{"formula": "Mg₃Ir", "sg": "P6₃/mmc, No. 194", "case": "+4.5% biaxial strain parallel to (0001)", "xc": "DFT (PBEsol)", "ε_⊥ (normal to the (0001) plane) [%]": -1.657}
{"formula": "Hf₃Al₃C₅", "sg": "P6₃/mmc, No. 194", "case": "-0.5% biaxial strain parallel to (0001)", "xc": "DFT (PBE)", "ε_⊥ (normal to the (0001) plane) [%]": 0.250}
{"formula": "ZrMoN2", "sg": "P-3m1", "case": "+1.5% biaxial strain in the (0001) plane", "xc": "DFT (PBEsol)", "ε_⊥ (normal to the (0001) plane) [%]": -0.824}
{"formula": "In₂SSe₂", "sg": "P3̄m1, No. 164", "case": "+2% biaxial strain parallel to (0001)", "xc": "r²SCAN+D3(BJ)", "ε_⊥ (normal to the (0001) plane) [%]": -1.541}
{"formula": "theta-TaN", "sg": "P6̄m2, No. 187", "case": "+1% biaxial strain parallel to (0001)", "xc": "DFT (PBEsol)", "ε_⊥ (normal to the (0001) plane) [%]": -0.364}
{"formula": "BaSrTi₂O₆", "sg": "R3m, No. 160", "case": "+2% biaxial strain parallel to (0001)", "xc": "DFT (PBEsol)", "ε_⊥ (normal to the (0001) plane) [%]": -0.790}
{"formula": "ScGa2AlO6", "sg": "R3", "case": "-3% biaxial strain in the (0001) plane", "xc": "DFT (PBE)", "ε_⊥ (normal to the (0001) plane) [%]": 2.258}
{"formula": "LaLuO₃", "sg": "P3m1, No. 156", "case": "+1% biaxial strain parallel to (0001)", "xc": "DFT (PBEsol)", "ε_⊥ (normal to the (0001) plane) [%]": -1.202}
{"formula": "Sn₃Ge₄Se₄Te₃", "sg": "R3m, No. 160", "case": "+0.8% biaxial strain parallel to (0001)", "xc": "DFT (PBEsol)", "ε_⊥ (normal to the (0001) plane) [%]": -0.850}
{"formula": "PbSiP₂", "sg": "P3m1, No. 156", "case": "-1% biaxial strain parallel to (0001)", "xc": "PBE+D3(BJ)", "ε_⊥ (normal to the (0001) plane) [%]": 0.219}
{"formula": "HfZrSe4", "sg": "P-3m1", "case": "+2.25% biaxial strain in the (0001) plane", "xc": "PBE+D3(BJ)", "ε_⊥ (normal to the (0001) plane) [%]": -0.931}
{"formula": "PbSbAsO₆", "sg": "P312, No. 149", "case": "-1% biaxial strain parallel to (0001)", "xc": "DFT (PBE)", "ε_⊥ (normal to the (0001) plane) [%]": 0.958}
{"formula": "MoVS₃Te", "sg": "P3m1, No. 156", "case": "+1.2% biaxial strain parallel to (0001)", "xc": "PBE+D3(BJ)", "ε_⊥ (normal to the (0001) plane) [%]": -0.440}
{"formula": "In3AlSb4", "sg": "R3m", "case": "+4.5% biaxial strain in the (0001) plane", "xc": "DFT (PBEsol)", "ε_⊥ (normal to the (0001) plane) [%]": -2.439}
{"formula": "WSeTe", "sg": "P3̄m1, No. 164", "case": "+2% biaxial strain parallel to (0001)", "xc": "r²SCAN+D3(BJ)", "ε_⊥ (normal to the (0001) plane) [%]": -0.876}
{"formula": "NbAlN₂", "sg": "P3̄m1, No. 164", "case": "+2.4% biaxial strain parallel to (0001)", "xc": "DFT (PBE)", "ε_⊥ (normal to the (0001) plane) [%]": -0.729}
{"formula": "GeSiN₂", "sg": "R3m, No. 160", "case": "+1% biaxial strain parallel to (0001)", "xc": "PBE+D3(BJ)", "ε_⊥ (normal to the (0001) plane) [%]": -0.046}
{"formula": "Al₂PAs", "sg": "R3m, No. 160", "case": "-1% biaxial strain parallel to (0001)", "xc": "DFT (PBEsol)", "ε_⊥ (normal to the (0001) plane) [%]": 0.559}
{"formula": "3R-GaSe", "case": "-1.2% biaxial strain parallel to (0001)", "xc": "r²SCAN+D3(BJ)", "ε_⊥ (normal to the (0001) plane) [%]": 0.658}
{"formula": "Li₂AgHF₂", "sg": "P3̄m1, No. 164", "case": "-1.5% biaxial strain parallel to (0001)", "xc": "DFT (PBEsol)", "ε_⊥ (normal to the (0001) plane) [%]": 0.750}
{"formula": "LaPt₅", "sg": "P6/mmm, No. 191", "case": "-3% biaxial strain parallel to (0001)", "xc": "DFT (PBEsol)", "ε_⊥ (normal to the (0001) plane) [%]": 2.201}
{"formula": "Sn₄SSe₅Te₂", "sg": "P3m1, No. 156", "case": "+3% biaxial strain parallel to (0001)", "xc": "PBE+D3(BJ)", "ε_⊥ (normal to the (0001) plane) [%]": -4.288}
{"formula": "InGaSSe", "sg": "P6̄m2, No. 187", "case": "-0.75% biaxial strain parallel to (0001)", "xc": "PBE+D3(BJ)", "ε_⊥ (normal to the (0001) plane) [%]": 0.520}
{"formula": "SnSi₅C₆", "sg": "P3m1, No. 156", "case": "-2.4% biaxial strain parallel to (0001)", "xc": "DFT (PBE)", "ε_⊥ (normal to the (0001) plane) [%]": 0.568}
{"formula": "WMoSe₂Te₂", "sg": "P6̄m2, No. 187", "case": "-2.25% biaxial strain parallel to (0001)", "xc": "PBE+D3(BJ)", "ε_⊥ (normal to the (0001) plane) [%]": 0.976}
{"formula": "SnMoS2Se2", "sg": "P3m1", "case": "+0.75% biaxial strain in the (0001) plane", "xc": "r²SCAN+rVV10", "ε_⊥ (normal to the (0001) plane) [%]": -0.491}
{"formula": "Ge₂As₂Te₅", "sg": "P3̄m1, No. 164", "case": "-2% biaxial strain parallel to (0001)", "xc": "rev-vdW-DF2", "ε_⊥ (normal to the (0001) plane) [%]": 2.379}
{"formula": "Bi₅SbSe₂Te₇", "sg": "P3m1, No. 156", "case": "+0.5% biaxial strain parallel to (0001)", "xc": "r²SCAN+D3(BJ)", "ε_⊥ (normal to the (0001) plane) [%]": -0.565}
{"formula": "Hf₈Al₄CN₃", "sg": "P3̄m1, No. 164", "case": "+4.5% biaxial strain parallel to (0001)", "xc": "DFT (PBEsol)", "ε_⊥ (normal to the (0001) plane) [%]": -3.197}
{"formula": "δ-MoN", "sg": "P6₃mc, No. 186", "case": "+0.8% biaxial strain parallel to (0001)", "xc": "r2SCAN meta-GGA", "ε_⊥ (normal to the (0001) plane) [%]": -0.486}
{"formula": "TlSbPBr", "sg": "R3m, No. 160", "case": "+0.8% biaxial strain parallel to (0001)", "xc": "DFT (PBEsol)", "ε_⊥ (normal to the (0001) plane) [%]": -1.079}
{"formula": "MgSc₂C₂", "sg": "P6̄m2, No. 187", "case": "+0.5% biaxial strain parallel to (0001)", "xc": "DFT (PBE)", "ε_⊥ (normal to the (0001) plane) [%]": -0.121}